First-principles data

1. B-substituted wurtzite AlN (25% of all cation sites) with neighboring c-plane cation layers filled one by one, stress-free Al$_{36}$B$_{12}$N$_{48}$ supercell, lowest-barrier unconstrained polarization reversal pathway found in 48 f.u.: HSE06 on r2SCAN+rVV10 geometries calculated band gap (at the transition state) 4.84 eV
2. wurtzite Al0.67Sc0.33N with Mg on 8.33% of the cation sites and O on 8.33% of the anion sites, stress-free, one quasi-random Al28Sc16Mg4N44O4 cell: r2SCAN meta-GGA (remark: the same calculation in HSE06 missed its lab check) calculated band gap (counting any defect levels) 3.50 eV